Simulation summary

Q: What does LC-ωPBE-D3(BJ)/SMD//B3LYP-D4 give for the aqueous Si(NHSiH₃)(OSiH₃)(OH)-NHSiH₃ + HF reaction (Si–N cleavage, silicon oxynitride cluster model) (3 additional explicit water molecules, 1 M etchant, associative mechanism) (remark: this method missed its lab check; ωB97M-V's Si-N barriers are far below those from measured etch rates)?
A: The effective activation Gibbs energy at 25 °C (maximum rise above the lowest preceding minimum, reactants included) is 52.5 kJ mol⁻¹ and the base-10 logarithm of the per-bond Eyring rate in s⁻¹ at 25 °C and an etchant concentration of 1 mol L⁻¹ is 3.6.

Task: estimate the LC-ωPBE-D3(BJ)/SMD//B3LYP-D4 result for the aqueous cleavage of the Si-O bond of SiF3-OSi(CH3)3 (a cluster model of a silylated oxide or low-k film) by acid hydrolysis with H3O⁺ (3 additional explicit water molecules, 1 M etchant, associative mechanism) (remark: this method missed its lab check).
Answer: effective activation Gibbs energy at 25 °C (maximum rise above the lowest preceding minimum, reactants included) 77.1 kJ mol⁻¹ and base-10 logarithm of the per-bond Eyring rate in s⁻¹ at 25 °C and an etchant concentration of 1 mol L⁻¹ -0.7